Simulation summary

HSE06 on r²SCAN+rVV10 geometries gives beryllium- and silicon-codoped wurtzite GaN, with 8.33% and 8.33% of cation sites occupied, respectively (stress-free, one quasi-random Ga40Be4Si4N48 cell, lowest unconstrained path found for polarization reversal in 48 formula units) (remark: not checked against measurements) a switching barrier Eb of 95.9 meV per formula unit.
LDA gives the polar Pca2₁ phase of ZrO2 with 6.25 cat.% Er and compensating vacancies on 1.56% of O sites ((111) film at -2% biaxial strain, one quasi-random Zr30Er2O63 cell, uniform polarization reversal through the tetragonal structure) (remark: not checked against measurements) a switching barrier Eb of 21.6 meV per formula unit, an energy difference between the reversed and initial states at fixed dopant positions of 11.4 meV per formula unit and a c-axis spontaneous polarization, half the polarization change on switching of 52.2 μC cm⁻².
LDA predicts that lithium- and silicon-codoped wurtzite AlN, with 4.17% and 8.33% of cation sites occupied, respectively (stress-free, one quasi-random Al42Si4Li2N48 cell, uniform polarization reversal through the layered hexagonal structure) (remark: not checked against measurements) has a switching barrier Eb of 194.5 meV per formula unit, an energy difference between the reversed and initial states at fixed dopant positions of -3.0 meV per formula unit and a c-axis spontaneous polarization, half the polarization change on switching of 136.9 μC cm⁻².
LDA predicts that the polar Pca2₁ phase of Hf0.75Zr0.25O2 with 3.12 cat.% Mg and compensating vacancies on 1.56% of O sites (stress-free, one quasi-random Hf23Zr8MgO63 cell, uniform polarization reversal with oxygen crossing the cation planes, through Pbcm) (remark: not checked against measurements) has a switching barrier Eb of 149.5 meV per formula unit, an energy difference between the reversed and initial states at fixed dopant positions of -2.1 meV per formula unit and a c-axis spontaneous polarization, half the polarization change on switching of 66.1 μC cm⁻².
r²SCAN gives Al,Ta-codoped polar orthorhombic Hf0.5Zr0.5O2 (Pca2₁) with 6.25% Al and 6.25% Ta on the cation sites ((001) film at -2% biaxial strain, one quasi-random Hf14Zr14Al2Ta2O64 cell, uniform polarization reversal through the tetragonal structure) (remark: not checked against measurements; the tetragonal structure is distorted) a switching barrier Eb of 63.4 meV per formula unit, an energy difference between the reversed and initial states at fixed dopant positions of 3.6 meV per formula unit and a c-axis spontaneous polarization, half the polarization change on switching of 54.8 μC cm⁻².
PBEsol gives lithium- and titanium-codoped wurtzite GaN, with 8.33% and 16.7% of cation sites occupied, respectively (stress-free, one quasi-random Ga36Ti8Li4N48 cell, lowest unconstrained path found for polarization reversal in 48 formula units) (remark: not checked against measurements) a switching barrier Eb of 74.4 meV per formula unit.
r²SCAN+rVV10 predicts that polar orthorhombic HfO2 with Ce substituting for 6.25% of the cations ((001) film at +1% biaxial strain, one quasi-random Hf30Ce2O64 cell, uniform polarization reversal with the polar and spacer layers swapping roles) (remark: not checked against measurements; probably an upper bound) has a switching barrier Eb of 74.4 meV per formula unit.
LDA gives polar orthorhombic Hf0.75Zr0.25O2 with Ge substituting for 3.12% of the cations (stress-free, one quasi-random Hf23Zr8GeO64 cell, lowest unconstrained path found for polarization reversal in 32 formula units) (remark: not checked against measurements) a switching barrier Eb of 38.1 meV per formula unit.
r²SCAN+rVV10 predicts that La,Mo-codoped polar orthorhombic Hf0.5Zr0.5O2 (Pca2₁) with 12.5% La and 6.25% Mo on the cation sites (stress-free, one quasi-random Hf13Zr13La4Mo2O64 cell, uniform polarization reversal through the tetragonal structure) (remark: not checked against measurements; probably an upper bound) has a switching barrier Eb of 12.0 meV per formula unit.
LDA gives Pca2₁ Hf0.5Zr0.5O2 ((101) film at -1% biaxial strain, one quasi-random Hf16Zr16O64 cell, uniform polarization reversal with the polar and spacer layers swapping roles) (remark: not checked against measurements) a switching barrier Eb of 79.2 meV per formula unit and a c-axis spontaneous polarization, half the polarization change on switching of 58.8 μC cm⁻².
r²SCAN predicts that polar orthorhombic (Pca21) Hf0.5Zr0.5O2 with S on 1.56% of the anion sites (stress-free, one quasi-random Hf16Zr16O63S cell, uniform polarization reversal through the tetragonal structure) (remark: not checked against measurements) has a switching barrier Eb of 68.4 meV per formula unit, an energy difference between the reversed and initial states at fixed dopant positions of 1.8 meV per formula unit and a c-axis spontaneous polarization, half the polarization change on switching of 53.9 μC cm⁻².
r²SCAN+rVV10 predicts that lithium- and aluminum-codoped wurtzite ZnO, with 4.17% and 4.17% of cation sites occupied, respectively (stress-free, one quasi-random Zn44Li2Al2O48 cell, uniform polarization reversal through the layered hexagonal structure) (remark: not checked against measurements) has a switching barrier Eb of 96.8 meV per formula unit, an energy difference between the reversed and initial states at fixed dopant positions of -1.1 meV per formula unit and a c-axis spontaneous polarization, half the polarization change on switching of 85.8 μC cm⁻².
PBEsol gives strontium- and hafnium-codoped wurtzite GaN, with 4.17% and 4.17% of cation sites occupied, respectively (stress-free, one quasi-random Ga44Sr2Hf2N48 cell, lowest unconstrained path found for polarization reversal in 48 formula units) (remark: not checked against measurements) a switching barrier Eb of 97.0 meV per formula unit.
PBEsol gives wz-Al0.75Sc0.25N alloyed with As at an anion fraction of 8.33% (stress-free, one quasi-random Al36Sc12N44As4 cell, uniform polarization reversal through the layered hexagonal structure) (remark: not checked against measurements) a switching barrier Eb of 191.5 meV per formula unit, an energy difference between the reversed and initial states at fixed dopant positions of 30.7 meV per formula unit and a c-axis spontaneous polarization, half the polarization change on switching of 102.8 μC cm⁻².
r²SCAN+rVV10 gives N-substituted o-Hf0.5Zr0.5O2 (Pca2₁, polar) with N on 3.12% of anion sites and compensating vacancies on 1.56% of O sites ((111) film at +2% biaxial strain, one quasi-random Hf16Zr16O61N2 cell, uniform polarization reversal through the tetragonal structure) (remark: not checked against measurements) a switching barrier Eb of 38.3 meV per formula unit, an energy difference between the reversed and initial states at fixed dopant positions of -3.8 meV per formula unit, a c-axis spontaneous polarization, half the polarization change on switching of 44.2 μC cm⁻² and a spontaneous polarisation normal to the film surface, Ps,⊥ of 25.2 μC cm⁻².
r²SCAN gives wurtzite ZnO with Be on 25% of the cation sites ((0001) film at +1% biaxial strain, one quasi-random Zn36Be12O48 cell, uniform polarization reversal through the layered hexagonal structure) (remark: not checked against measurements) a switching barrier Eb of 198.8 meV per formula unit, an energy difference between the reversed and initial states at fixed dopant positions of -2.8 meV per formula unit and a c-axis spontaneous polarization, half the polarization change on switching of 88.1 μC cm⁻².
PBEsol predicts that calcium- and silicon-codoped wurtzite AlN, with 16.7% and 16.7% of cation sites occupied, respectively ((0001) film at -2% biaxial strain, one quasi-random Al32Ca8Si8N48 cell, uniform polarization reversal through the layered hexagonal structure) (remark: not checked against measurements) has a switching barrier Eb of 547.1 meV per formula unit, an energy difference between the reversed and initial states at fixed dopant positions of -9.5 meV per formula unit and a c-axis spontaneous polarization, half the polarization change on switching of 136.1 μC cm⁻².
HSE06 on r²SCAN+rVV10 geometries gives polar orthorhombic (Pca21) HfO2 with Se on 1.56% of the anion sites (stress-free, Hf32O63Se cell, uniform polarization reversal with the polar and spacer layers swapping roles) (remark: not checked against measurements; may be too low, as this method's own top may lie elsewhere) a switching barrier Eb of 36.5 meV per formula unit.
LDA gives La,Nb-codoped polar orthorhombic HfO2 (Pca2₁) with 6.25% La and 6.25% Nb on the cation sites ((001) film at +2% biaxial strain, one quasi-random Hf28La2Nb2O64 cell, uniform polarization reversal with oxygen crossing the cation planes, through Pbcm) (remark: not checked against measurements) a switching barrier Eb of 150.8 meV per formula unit, an energy difference between the reversed and initial states at fixed dopant positions of 1.1 meV per formula unit and a c-axis spontaneous polarization, half the polarization change on switching of 69.8 μC cm⁻².
HSE06 on r²SCAN+rVV10 geometries gives Mg,Ta-codoped polar orthorhombic Hf0.5Zr0.5O2 (Pca2₁) with 6.25% Mg and 12.5% Ta on the cation sites (stress-free, one quasi-random Hf13Zr13Ta4Mg2O64 cell, uniform polarization reversal with oxygen crossing the cation planes, through Pbcm) (remark: not checked against measurements) a switching barrier Eb of 182.7 meV per formula unit.
r²SCAN predicts that Si,Ti-codoped polar orthorhombic ZrO2 (Pca2₁) with 3.12% Si and 3.12% Ti on the cation sites (stress-free, one quasi-random Zr30SiTiO64 cell, uniform polarization reversal with the polar and spacer layers swapping roles) (remark: not checked against measurements; the polar phase is strongly distorted) has a switching barrier Eb of 1.4 meV per formula unit, an energy difference between the reversed and initial states at fixed dopant positions of 0.1 meV per formula unit and a c-axis spontaneous polarization, half the polarization change on switching of 32.3 μC cm⁻².
r²SCAN gives calcium- and zirconium-codoped wurtzite GaN, with 8.33% and 8.33% of cation sites occupied, respectively ((0001) film at 0% biaxial strain, one quasi-random Ga40Ca4Zr4N48 cell, lowest unconstrained path found for polarization reversal in 48 formula units) (remark: not checked against measurements) a switching barrier Eb of 88.6 meV per formula unit.
PBEsol gives the polar Pca2₁ phase of HfO2 with 12.5 cat.% Sc and compensating vacancies on 3.12% of O sites ((001) film at -2% biaxial strain, one quasi-random Hf28Sc4O62 cell, uniform polarization reversal with the polar and spacer layers swapping roles) (remark: not checked against measurements) a switching barrier Eb of 63.0 meV per formula unit, an energy difference between the reversed and initial states at fixed dopant positions of 37.1 meV per formula unit and a c-axis spontaneous polarization, half the polarization change on switching of 49.4 μC cm⁻².
LDA gives polar orthorhombic ZrO2 with Sn substituting for 6.25% of the cations ((111) film at 0% biaxial strain, one quasi-random Zr30Sn2O64 cell, lowest unconstrained path found for polarization reversal in 32 formula units) (remark: not checked against measurements) a switching barrier Eb of 34.4 meV per formula unit.